VBr3 in P-1, u: 6.4, double counting: following, kelvin: 600 by PBEsol+DMFT at 600 K with U = 6.4 eV → DMFT magnetic-ion character of the band-edge states (lesser of the two edge values, 0 if there is no gap or a broad band defines it) 81 %
Li2CoSiO4 in I-42m, double counting: following, kelvin: 600 by PBEsol+DMFT at 600 K → DMFT magnetic-ion character of the band-edge states (lesser of the two edge values, 0 if there is no gap or a broad band defines it) 86 %, site-averaged persistent magnetic moment μ_Co in DMFT 2.9 Bohr magnetons